Calculated properties

* Cd6Zn4Se2TeS7 (space group Pm): PBEsol formation energy referenced to the R3m phases of Cd3Zn2SeTe4 and Cd3Zn2SeS4 26.25 meV atom⁻¹